{"compound": "SrGe2I6", "system": "two-dimensional crystal", "method": "PBEsol", "lattice constant a [Å]": 4.340, "lattice constant b [Å]": 22.88, "height between the outermost atoms [Å]": 3.673}
{"compound": "V3WB8", "space_group": "P6/mmm", "method": "LDA", "remark": "doubtful: it includes the strain energy of another functional's geometry", "energy of formation [eV per atom]": -0.6}
{"compound": "SrCuCo2F8", "space_group": "Cmmm", "method": "r2SCAN", "largest spin moment on one atom [μB]": 2.737}
{"compound": "YTi2Al4", "space_group": "I4/mmm", "method": "PET-OMat-S (machine-learned potential)", "energy of formation [eV per atom]": -0.4}
{"compound": "Pd4AuSn (010)", "space_group": "C2/m", "system": "slab thickness = 7.9 Å", "method": "r2SCAN", "density of states within about 0.2 eV of the Fermi level [states/eV per atom]": 0.482}
{"compound": "LaZnPO (100)", "space_group": "P4/nmm", "system": "slab thickness = 8.0 Å", "method": "HSE06", "theoretical smallest direct gap [eV]": 2.045, "measured": "bulk LaZnPO (P4/nmm): band gap = 1.5 eV (approximate)"}
{"compound": "Ag5PS4Cl2", "space_group": "Cm", "method": "r2SCAN", "lattice constant a [Å]": 6.205, "lattice constant b [Å]": 11.21, "lattice constant c [Å]": 7.408}
{"compound": "GdCuO2 (11-20)", "space_group": "R-3m", "system": "slab thickness = 3.6 Å", "method": "r2SCAN", "ionization potential [eV]": 4.6}
{"compound": "ordered Hf0.2Ti0.8C", "space_group": "R-3m", "system": "Zr on the Hf site (Zr_Hf), 1-in-4 replacement", "method": "r2SCAN", "substitution energy [eV]": 0.3}
{"compound": "MoAs2", "space_group": "C2/m", "method": "r2SCAN", "density of states within about 0.4 eV of the Fermi level [states/eV per atom]": 0.363}
{"compound": "Sc5SbTe4", "space_group": "I4/m", "method": "PBEsol", "elastic constant C33 [GPa]": 171.2, "elastic constant C44 [GPa]": 17.87, "Poisson's ratio (Hill average)": 0.298, "longitudinal speed of sound in a polycrystal [km/s]": 4.433, "transverse speed of sound in a polycrystal [km/s]": 2.379, "elastic Debye temperature [K]": 272.5}
{"compound": "CeRu4Sn6 (001)", "space_group": "I-42m", "system": "slab thickness = 9.7 Å", "method": "N12", "surface energy [J/m²]": 1.5}
{"compound": "perovskite RbCaH3", "system": "Y on the Ca site (Y_Ca), 12.5% Y substitution", "method": "N12-SX", "theoretical widest gap near the Fermi level [eV]": 4.033, "theoretical gap between filled and empty levels [eV]": 0.000}
{"compound": "inverse perovskite Sc3InN", "system": "O on the N site (O_N), 1-in-8 replacement", "method": "PBEsol", "density of states within about 0.4 eV of the Fermi level [states/eV per atom]": 0.492}
{"compound": "Mg2CdZnS4", "space_group": "I-42m", "system": "Ag on the Cd site (Ag_Cd), 1-in-5 replacement", "method": "HSE06", "substitution energy [eV]": 2.5}
{"compound": "BeZn2Te3", "system": "(100) film, about 8 Å thick ({110} on the underlying cubic axes), with S for the outermost Te", "method": "HISS", "theoretical smallest direct gap [eV]": 2.748}
{"compound": "EuH2", "space_group": "Pnma", "method": "BEEF-vdW", "largest spin moment on one atom [μB]": 6.621}
{"compound": "CaMgSn6", "space_group": "P4/mmm", "system": "Ta on the Ca site (Ta_Ca), 1-in-4 replacement", "method": "BEEF-vdW", "remark": "doubtful: it includes the strain energy of another functional's geometry", "substitution energy [eV]": 2.9}
{"compound": "LiCaBi", "space_group": "Pnma", "system": "(100) surface, 7.7 Å film", "method": "vdW-DF-C09", "remark": "doubtful: it includes the strain energy of another functional's geometry", "surface energy [J/m²]": 1.1}
{"compound": "Sc6Sb2As3Te", "space_group": "C2/m", "system": "neutral Sc vacancy (V_Sc) (next to 3 As and 3 Sb), supercell size: 36 atoms", "method": "HSE06", "density of states within about 0.4 eV of the Fermi level [states/eV per atom]": 0.173}
{"compound": "Hf3Ti2C2N3", "space_group": "Imm2", "system": "neutral Hf vacancy (site 3 of 3), 50-atom cell, from the pure elements", "method": "HSE06", "remark": "doubtful: it includes the strain energy of another functional's geometry", "defect formation energy [eV]": 4.2}
{"compound": "Hf2MnCo3", "space_group": "R-3m", "method": "HISS", "density of states within about 0.4 eV of the Fermi level [states/eV per atom]": 0.379, "spin polarisation near the Fermi level [%]": 0.54, "largest spin moment on one atom [μB]": 3.516}
{"compound": "Sr2CoWO6", "space_group": "P21/c", "system": "neutral Co vacancy, 40-atom cell, from the pure elements", "method": "PBEsol", "remark": "doubtful", "defect formation energy [eV]": 1.4}
{"compound": "KScS2 (11-20)", "space_group": "R-3m", "system": "slab thickness = 9.5 Å", "method": "HSE06", "ionization potential [eV]": 5.0}